Simulation summary

a Σ13(134) grain boundary in Cu with S in hole 1 by LDA (VASP, on a learned potential's structure) -> GB segregation energy E$_{seg}$ per defect -0.689 eV, grain boundary formation energy 0.698 J/m2
Ru (10$\bar{1}$1) grain boundary with C segregated to interstitial sites 1 and 3 by r2SCAN (our DFT code, relaxing) -> GB segregation energy E$_{seg}$ per defect -0.379 eV, grain boundary formation energy -0.329 J/m2, volume expansion per unit boundary area 1.04 Å, specific resistance 0.9585 fΩ m²